DFT results

We ran DFT (r2SCAN) on Al8RhCoRu6 (Cmmm) and found that its Ru3CoAl4–Ru3RhAl4 mixing energy (I4/mmm endmembers as reference) is 0.774 meV/atom.